Compound  Space group  System  Method  Remark  net magnetization [Bohr magnetons per atom]
orthorhombic Ti5Co6Zn(001) surface  Immm, #71  6.2 Å film  r2SCAN  doubtful  0.17
rhombohedral TaNb6Co6(10-11) surface  R-3m, #166  4.2 Å film  MS-PBEl  -  0.41